{"compound": "BaSiP2O8", "space_group": "C2/m", "system": "1.5 GPa", "method": "PBEsol", "static k value": 8.5}
{"compound": "Ba3SrMg2S6", "space_group": "Cm", "method": "r2SCAN", "static k value": 12.8}
{"compound": "AgGaI4", "space_group": "I-4", "system": "at 3 GPa", "method": "r2SCAN+D3(BJ)-ATM", "static k value": 6.4}
{"compound": "LaLuY2O6", "space_group": "Pm", "system": "-1% axial strain in the [100] direction", "method": "PBEsol", "static k value": 20.3}
{"compound": "zinc-blende BeSe", "space_group": "F-43m", "system": "at 5 GPa", "method": "SOGGA11", "static k value": 7.7}
{"compound": "CsRb3N6I2", "space_group": "P4", "method": "PBEsol", "static k value": 6.8}
{"compound": "Ba2SeH2", "space_group": "P-3m1", "system": "4 GPa", "method": "r2SCAN", "static k value": 9.0}
{"compound": "RbNaZnS2", "space_group": "C2/c", "system": "+3.6% shear strain between [010] and [100]", "method": "r2SCAN", "static k value": 9.6}
{"compound": "AlPTeSe3", "space_group": "P1", "method": "r2SCAN", "static k value": 8.8}
{"compound": "CsKNaLiTe2", "space_group": "Pmm2", "method": "r2SCAN", "static k value": 10.0}
{"compound": "FrAu2CuSe2", "space_group": "C2/m", "system": "-1% uniaxial strain along [010]", "method": "r2SCAN", "static k value": 7.5}
{"compound": "SrAl4O7", "space_group": "C2/c", "system": "-1% biaxial strain parallel to (001)", "method": "PBEsol", "static k value": 7.9}
{"compound": "HgGaAlTeS2Se", "space_group": "P1", "method": "PBEsol", "remark": "doubtful", "static k value": 12.7}
{"compound": "CuPS3", "space_group": "P42/mnm", "system": "2 GPa", "method": "PBEsol", "remark": "doubtful", "static k value": 10.0}
{"compound": "OsSi4P4", "space_group": "P1", "system": "-3% uniaxial strain along [010]", "method": "PBEsol", "static k value": 18.9}
{"compound": "TaNb3N4O4", "space_group": "P1", "method": "PBEsol", "static k value": 29.7}
{"compound": "TeS2", "space_group": "Fdd2", "method": "PBEsol", "static k value": 29.6}
{"compound": "Na3AuO", "space_group": "Pm-3m", "method": "PBEsol", "remark": "doubtful", "static k value": 11.9}
{"compound": "Cs3RbCu2P2", "space_group": "Pm", "method": "r2SCAN", "remark": "doubtful", "static k value": 12.5}
{"compound": "NaSrInF6", "space_group": "P312", "method": "PBEsol", "static k value": 6.6}
{"compound": "Mg2Zn2S3Te", "space_group": "Amm2", "system": "4 GPa", "method": "r2SCAN", "static k value": 7.7}
{"compound": "Sc2S2Te", "space_group": "Immm", "system": "ε_biax = +4.5% in the (100) plane, all other strains zero", "method": "r2SCAN", "static k value": 23.1}
{"compound": "Li2SiS3", "space_group": "Cmc21", "system": "at 6 GPa", "method": "r2SCAN", "static k value": 6.3}
{"compound": "Ca5B3O9F", "space_group": "Cm", "system": "-1.5% axial strain in the [010] direction", "method": "PBEsol", "static k value": 11.2}